Computed values

- gas-phase dissociative electron attachment e⁻ + Hf(NMe2)3(OSiH3) → Hf(NMe2)3 + SiH3O⁻: ωB97M-V//ωB97X-D3(BJ) (remark: not checked against measurements) reaction threshold energy from thermochemistry at 0 K 3.05 eV
- the aqueous cleavage of the Si-Si bond of SiH3-SiH3 (a cluster model of silicon) by F⁻, 1 further explicit water, etchant at 1 mol/L, associative path: DLPNO-CCSD(T)/CBS//B3LYP-D4 plus ωB97M-V/SMD solvation (remark: this method missed its lab check; the change with temperature is unreliable; rough, as its top isn't a saddle; with so few waters the barrier may be far off) base-10 logarithm of the per-bond Eyring rate in s⁻¹ at 80 °C and an etchant concentration of 1 mol L⁻¹ 4.4
- Ti on Al sites at the coincidence-matched interface of N-terminated wurtzite AlN(000-1) with NiAl(110), 0.93 nm² of interface per solute atom, surface cell ratio 8:11, relative rotation 12.4°, residual AlN strain 3.7% / -2.7%: RPBE (remark: not checked against measurements; an idealized interface, with no sites tried inside the AlN) solute binding energy at the most stable site relative to a substitutional site in bulk NiAl, negative if bound -0.68 eV
- Co (P63/mmc), step running along [-12-10] that results from misorientation towards (0001) on the (10-11) surface, monolayer-high step on the unreconstructed (30-34) vicinal surface, 14.5 Å wide terraces with closely spaced top two planes, PBEsol minimum-energy edge termination with 7-fold coordinated Co as its least coordinated atom: PBEsol E_step(unrelaxed) − E_step(relaxed) per step period 44 meV, number of missing neighbors within 2.92 Å per step period, in excess of those of the terraces 1.44, period along the step edge 2.45 Å, height difference between adjacent terraces 1.87 Å
- Pt(111)/Pca2_1-Hf0.5Zr0.5O2(111)/Pt(111) junction in short circuit, 6 cation planes thick, ordered alloy, fcc Pt strained to fit the film, abrupt single-domain model, polarization counted from cubic fluorite, with 1/2 N added for each outermost cation at its top interface, polarized toward the top interface: LDA on r2SCAN+rVV10 geometries (remark: not checked against measurements; an electrode reconstructed) out-of-plane E-field in the film (negative if depolarizing) -1.8 MV/cm
- amorphous Ga-Zn oxide (Ga:Zn = 1:1), O atom (bonded to 2 Ga and 1 Zn; to 2 Ga and 2 Zn without the defect; 2.86 Å from the defect) at an O vacancy holding two H (charge 0; as two H on metals; the missing O was bonded to 2 Ga and 1 Zn; nearest metals Ga at 1.7 Å, Ga at 2.9 Å, Ga at 3.1 Å, Zn at 3.6 Å and Ga at 3.7 Å): r2SCAN (remark: such values missed their lab check; a learned potential made the glass; includes a lasting rearrangement of the glass) NQCC C_Q for ¹⁷O -2.83 MHz, EFG asymmetry parameter η 0.89
- interstitial H near the Al2O3/Ge(001) interface, 2.2 Å into the amorphous Al2O3 from interface 2, the lower (001) face of Ge against Al2O3, bonded to 1 O at charge +1, bonded to 1 O at charge -1: HSE06 (remark: one site in one model; the H stays a proton, with its electrons on the stack's own atoms; this method missed its lab check) Fermi energy relative to the Ge VBM at which charge states +1 and -1 are equally stable 0.62 eV, E_CBM(Ge) − ε(+1/-1) 0.04 eV, Fermi level above the amorphous Al2O3 VBM at which charge states +1 and -1 have equal formation energy 2.88 eV, thermodynamic transition level (+1/-1), energy below the conduction band minimum of amorphous Al2O3 2.55 eV
- monoclinic HfO2, (Ta_Hf–N_O) defect complex, at the O site with 3 Hf neighbors (average distance 2.08 Å), spin moment 1 μB in the +3 charge state and 0 μB in the +2 charge state, with the +3 charge state in a metastable structure: r2SCAN (remark: one charge is never the lowest (negative U); the pair isn't bound at some charges; such values missed their lab check) effective phonon energy ħΩ in charge state +3, along the +3/+2 configuration coordinate 33 meV, E_rel (q = +2, from the q = +3 geometry) 1.22 eV, Huang–Rhys factor for lattice relaxation after the charge-state change +3 → +2, evaluated in charge state +2 31, effective phonon energy ħΩ in charge state +2, along the +3/+2 configuration coordinate 34 meV, emission FWHM at 0 K for electron capture in charge state +3 0.55 eV
- adsorbate-free amorphous InGaZnO4, band of the symmetric C-H stretch of CH3 bonded to Ga (one mode per cell) at the reacting site after the step AlMe2* → AlMe* + Me* (earlier: AlMe3 monomer dissociates at its bond to Me), cell area 1.2 nm²: rev-vdW-DF2 (remark: one small patch, and a learned potential made the glass; the product may have lower forms) d_avg of the bonds involved in the stretching mode 1.100 Å
- alpha-quartz SiO2, (Ge_Si–Ga_Si) defect complex, charge +1, spin 1, about C1 symmetry, nucleus: O with 2 Si at 1.59 to 1.64 Å, 4.09 Å from the atom with the most spin: HSE06 Fermi contact hyperfine coupling a_iso of ¹⁷O -6.30 MHz, axial component of the ¹⁷O hyperfine tensor, (A∥ − A_iso)/2 -8.45 MHz, quadrupolar coupling constant χ of oxygen-17 -4.54 MHz, EFG asymmetry parameter η 0.47, local spin population from Voronoi analysis 0.093 electrons, s-projected spin magnetization within the atom's PAW sphere 0.002 electrons
- gas-phase abstraction reaction Ru(C4H6)(PhEt) + O → Ru(cyclo[C(CHCH3)CHCHCHCHCH])(CH2CHCHCH2) + OH, PhEt: ethylbenzene: r2SCAN-D4//ωB97X-D3(BJ) (ωB97X-V for some structures) (remark: the same calculation in ωB97M-V missed its lab check on activation energies; the saddle lies below the separated products) ΔH‡(298 K) relative to separated reactants on the triplet surface -185.6 kJ mol⁻¹
- monoclinic ZrO2 (P21/c), C on O's site next to Cl on O's site, charge -2, spin 1/2, on the O site with 4 Zr at a mean 2.21 Å and the O site with 3 Zr at a mean 2.09 Å, about C1 symmetry, nucleus: Zr with 7 O at 2.02 to 2.31 Å, 3.27 Å from the atom with the most spin: r2SCAN on HSE06 geometries (remark: not checked against measurements) ⁹¹Zr quadrupole coupling constant CQ -19.9 MHz
- fluorinated α-Al2O3(0001), θ(F) = 15.3 nm⁻², reaction Al(CF3COO)2* + F* → Al vacancy + AlF(CF3COO)2(g) at a top Al atom (originally bonded to 3 O and 3 F), 1.37 nm² surface cell: rev-vdW-DF2//r2SCAN+rVV10 (remark: not checked against measurements; a state may be metastable) E_des(etch product) 2.18 eV
- cubic Y2O3 (Ia-3), Si on Y's site next to interstitial H, charge +2, C1 symmetry, local vibrational mode: the highest of 7, mainly a stretch of O-H: r2SCAN (remark: rough, as the stretch pulls hard on its neighbours) wave number within the harmonic approximation 3299 1/cm, harmonic frequency with the defect's H replaced by D 2400 1/cm, ¹⁸O-labelled mode wavenumber in the harmonic approximation (label replacing one ¹⁶O at 0.99 Å from the H of the defect) 3288 1/cm
- solid Ga(C5H15N2Si)3 (C5H15N2Si has SMILES CN(C)[N-][Si](C)(C)C), molecular solid, P-1, 4 f.u. per primitive cell, assumed isostructural with the indium analogue: r2SCAN-D4//rev-vdW-DF2 (remark: the same calculation in rev-vdW-DF2 missed its lab check on differences between like compounds) sublimation energy at 0 K without ZPE 115.6 kJ mol⁻¹, sublimation enthalpy at 298 K, estimated as the static lattice energy magnitude minus 2RT 110.6 kJ mol⁻¹, D4 London dispersion contribution to the sublimation energy (no vibrations) 84.7 kJ mol⁻¹
- transition state of the gas-phase protolysis TaCp(CO)4 + N2H4 → Ta(NH2NH)(CO)4 + CpH, reaction path with 2S+1 = 1: ωB97X-D3(BJ) modulus of the imaginary frequency ω‡ 1088 1/cm, net charge of the first reactant fragment from Hirshfeld population analysis -0.16 e